Simulation summary

At the HSE06 level, triclinic Fe$_9$Ga$_7$O$_{24}$ (space group #1) shows a computed smallest direct gap of 3.38 eV.
At the HSE06 level, Ba1 H6 Pt1 (space group #166) shows a computed smallest direct gap of 3.74 eV.
According to r2SCAN, scheelite-type barium molybdate has a computed smallest direct gap of 4.51 eV. Experiment gives it an optical gap of 4.3 eV (scheelite, powder, solid-state synthesis at 900 C, crystallite size 154 nm, UV-Vis absorption).
According to HSE06, tetragonal Zn$_2$ZrO$_4$ (space group #95) has a computed smallest direct gap of 4.71 eV.
According to r2SCAN, tetragonal Cu$_2$BeSnTe$_4$ (space group #82) has a computed smallest direct gap of 0.44 eV.
At the HSE06 level, MgIn2Cl4 (space group Pbam) shows a computed smallest direct gap of 2.22 eV.
At the HSE06 level, KCuZnTe2 (space group I-4m2) shows a computed smallest direct gap of 2.04 eV and a computed band gap in the presence of spin-orbit coupling of 1.73 eV.
At the HSE06 level, tetragonal CuZn$_2$GaTe$_4$ (space group #121) shows a computed smallest direct gap of 1.77 eV.